First-principles data

bare monoclinic-phase HfO2 (001) substrate, N atom (bonded to 2 H and N, and to Hf of the surface; donating an H bond to O; one of 2 alike) of intact adsorbed N2H4, adsorbate coverage of 0.95 per nm² by r2SCAN on r2SCAN+rVV10 geometries (remark: the surface is metastable, as it has a lower form) => Q_Bader of N (ground state) -0.86 e, final-state partial charge on N from Bader analysis, including the charge of the core hole -1.00 e, increase in the adsorbate's Bader electron population with the core hole (an overestimate of the charge transfer) 0.24, full span of initial-state N 1s XPS shifts within the set of like atoms (highest − lowest) 0.22 eV
Ta substituting for Ti at the coherent interface of C54 TiSi2(001) with O-terminated α-quartz SiO2(0001), most stable site, one solute atom per 0.59 nm², matched at 1:1 surface cells, rotated by 0.1°, SiO2 strained by -2.9% and -3.4%, with a the shortest axis and c the longest by r²SCAN (remark: an idealized interface, with no sites tried inside the SiO2) => r_min(Ta–Si) measured from the solute 2.58 angstrom, r_min(Ta–Ti) measured from the solute 3.20 angstrom, Bader charge of the Ta solute 0.88 e, V_Vor(Ta solute) 14.4 Å3
aqueous Sc(OH)F(H2O)-OSc(OH)2(H2O) + F⁻ reaction (Sc–O cleavage, Sc2O3 cluster model), 3 additional explicit water molecules, 1 M etchant, pathway in which the metal first binds the incoming group by PBE0-D3(BJ)/SMD//B3LYP-D4 (remark: this method missed its lab check; the metal has fewer neighbors than in many solids, so may react far more easily than its film; the metal may hold too few waters; ωB97M-V's barriers on metals are below measured ones; forms with a further bridge, which can be much lower, were left out) => largest free energy barrier at 25 °C measured from the reactants or any preceding minimum 42.7 kJ/mol, log10 of the per-bond transition state theory rate in s⁻¹ at 25 °C in 1 M etchant 5.3
dissociation of adsorbed cyclo[CH2CHCHCHCHCH] into adsorbed C6H6 and H on the Rh(100) surface by r2SCAN+rVV10//rev-vdW-DF2 (remark: not checked against measurements) => Δ_rE for separately adsorbed species -0.93 eV